## amorphous InGaZnO4, O atom (neighbours Zn at 2.09 Å (which has 5 O), Ga at 2.11 Å (5 O), In at 2.14 Å (5 O), In at 2.18 Å (5 O)), defect-free, quenched sample 2, 1 eV broadening, energy scale calibrated to ZnO's measured peak
r²SCAN with a full core hole results
remark: not checked against measurements; a learned potential made the glass
O K-edge XANES peak height (absolute cross section, peak 1 of 5): 0.91 Mb
cross section at the 2nd of 5 maxima in the O K-edge NEXAFS: 0.93 Mb
photoabsorption cross-section σ at the 3rd of 5 O K-edge peaks: 0.79 Mb
photoabsorption cross-section σ at O K-edge peak 4 of 5: 0.69 Mb
photoabsorption cross-section σ at O K-edge peak 5 of 5: 0.43 Mb